First-principles data

formula & space group & theory & result \\
\hline
triclinic MgMo$_3$SeS$_3$ & No. 2 & r²SCAN & net spin moment 0.00 μB/atom \\
Al2 Lu1 O6 Y1 & Pmc21, No. 26 & r²SCAN & high-frequency dielectric constant ε$_∞$ (r2SCAN) 3.83 \\
cubic RbLiNiF$_6$ & No. 216 & r2SCAN+U & calculated energy gap 2.39 eV \\
cubic ScNiZnAl & No. 216 & r²SCAN & net spin moment 0.00 μB/atom \\